[DFT (r2SCAN)] Ta5Nb3 in P4/mmm, no. 123: mean atomic volume = 18.1 A^3/atom
[MACE-MPA-0 (machine-learned potential)] Y4SeO2 in R-3m, no. 166: stiffness matrix element C44 = 49.61 GPa, polycrystalline Poisson's ratio ν (Hill average) = 0.258, longitudinal sound speed in the polycrystalline material = 5.262 km s⁻¹, v_t (polycrystal) = 3.006 km s⁻¹, Debye temperature derived from elastic moduli = 367.7 K
[hybrid DFT (HSE06)] Al in Fm-3m, no. 225, under +3.38% shear between [001] and [110]: mean density of states in a window of roughly ±0.2 eV centred on E_F = 0.339 states/eV per atom, average Fermi velocity = 16.16 10⁵ m/s
[DFT-PBEsol] Be2Si2P3Sb in C2, no. 5 (remark: without LO-TO splitting): highest Γ-point phonon frequency = 592 cm^-1
[DFT-PBEsol] Ba3SrSn2O8 in Amm2, no. 38: mean atomic volume = 15.9 A^3/atom
[DFT (r2SCAN)] Cd2PbSiP4 in I-42m, no. 121: density = 5.054 g/cm3, average nearest-neighbor distance ⟨d_NN⟩ = 2.383 Å, a-axis lattice constant = 5.702 Å, c = 11.80 Å, avg. NN distance at the P site (4 neighbors) = 2.507 Å
[AM05] Cs3AsO4 in Imm2, no. 44 (remark: doubtful: it includes the strain energy of another functional's geometry): E_form = -1.68 eV/atom; vs expt.: Cs3AsO4 (phase not stated): formation enthalpy -1668.5 kJ/mol (298.15 K)
[PBEsol+DMFT] CaCoGe in C2/m, no. 12, pressure: 6 GPa: calculated band gap = 0.00 eV
[DFT (r2SCAN)] NiAu2CuSn4 in C2/m, no. 12: a-axis lattice constant = 12.86 Å, b lattice parameter = 4.162 Å, c = 7.257 Å, density = 10.26 g/cm3, average nearest-neighbor distance ⟨d_NN⟩ = 2.623 Å, interaxial angle β in the conventional cell = 124.3 deg
[MS2] CrPtGa in P3m1, no. 156 (remark: doubtful: it includes the strain energy of another functional's geometry): E_form = -0.24 eV/atom
[HSE06+D3(BJ)] I in I4/mmm, no. 139: mean density of states in a window of roughly ±0.2 eV centred on E_F = 0.370 states/eV per atom, average Fermi velocity = 16.26 10⁵ m/s
[DFT (r2SCAN)] Co3PtAl2 in Cm: mean density of states in a window of roughly ±0.2 eV centred on E_F = 0.587 states/eV per atom, spin polarization ratio near the Fermi energy = -41.94 %, maximum spin magnetic moment on a single atom = 1.697 μB
[DFT-PBEsol] Rb2NaCoH6 in P-3m1, no. 164, under +2.4% shear between [0001] and [1-100]: photon energy at which the absorption coefficient reaches 10 μm⁻¹ = 3.802 eV, reflectivity R(λ = 589 nm) = 11.01 %, 589 nm refractive index = 1.991, optical constant k at λ = 589 nm = 0.052, 193 nm refractive index = 1.326, optical constant k at λ = 193 nm = 0.631
[DFT (r2SCAN)] Bi3SbO2S4 in Cm, no. 8, pressure: 3 GPa: direction-averaged hole mass m_h (harmonic mean) = 1.585 mₑ
[DFT (r2SCAN)] Nb5Pb in Cmmm, no. 65, +1% biaxial strain in (010), no Poisson relaxation: average nearest-neighbor distance ⟨d_NN⟩ = 2.856 Å, shortest Pb–neighbor distance in the first coordination shell = 2.950 Å, maximum distance from Pb to its first-shell neighbors = 3.533 Å
[TASK] V2Cu3Ni3 in Pmmm, no. 47, uniaxial [010] strain of +3.6%, laterally clamped: calculated band gap = 0.00 eV
[DFT (r2SCAN)] Sc3Se2S2 in C2/m, no. 12, uniaxial [010] strain of -2%: a-axis lattice constant = 14.03 Å, b lattice parameter = 3.720 Å, c = 6.605 Å, density = 3.827 g/cm3, average nearest-neighbor distance ⟨d_NN⟩ = 2.599 Å, shortest Sc–neighbor distance in the first coordination shell = 2.540 Å
[DFT (r2SCAN)] PdNiSi in P4/nmm, no. 129: mean density of states in a window of roughly ±0.2 eV centred on E_F = 0.131 states/eV per atom
[rMS-RPBEl] FePt6Hg in P4/mmm, no. 123, keeping the FePt6Zn lattice: mean density of states in a window of roughly ±0.2 eV centred on E_F = 0.709 states/eV per atom, spin polarization ratio near the Fermi energy = 3.01 %, maximum spin magnetic moment on a single atom = 3.339 μB
[AM05] Ni2InSn3 in P4_2/mcm, no. 132 (remark: doubtful: it includes the strain energy of another functional's geometry): energy relative to the Pn-3m ordering = 4.701 meV per atom
[M08-SO] Ga2S3 in R-3m, at 4.5 GPa: calculated band gap = 2.84 eV; vs expt.: Ga2S3 (Cc) at ambient pressure: band gap 2.8 eV
[MVS] VOF2 in Imm2, no. 44, up-up-down-down spin configuration: magnetic moment per atom = 0.00 Bohr magnetons per atom
[DFT-PBEsol] Sc2FeCo3 in R-3m, no. 166 (remark: without LO-TO splitting): highest Γ-point phonon frequency = 341 cm^-1
[RS-DDH] ZnCdTe2 in P-4m2, no. 115, uniaxial [110] strain of +3%, laterally clamped: calculated minimum direct band gap = 1.392 eV